Within RPBE, the (100) surface of BaFe2PAs (I4mm) (5.8 Å film) (remark: doubtful) is found to have a density of states within about 0.2 eV of the Fermi level of 1.238 states/eV per atom.